Simulation summary

crystal & system & theory & remark & net Pt gain per ALD cycle at a substrate temperature of 400 °C [atoms/nm²] & net Si gain per ALD cycle at a substrate temperature of 400 °C [atoms/nm²] \\
\hline
thermal atomic layer deposition of PtSi on the silicon-terminated PtSi(011) surface (lattice parameters b < a < c) from PtF6 followed by SiHCl3 and then H2 & doses: 10 Pa for 2 s then 100 Pa for 10 s then 100 Pa for 10 s, with 5 s purges & a mean-field microkinetic model on optB88-vdW//rev-vdW-DF2 (worse than guessing on published processes) & this model missed its lab check; saturation is unsure, as dense layers rebuild the surface; no growth of PtSi; that may be false, as this functional puts deposition too far uphill; not yet steady & 0.13 & -0.024 \\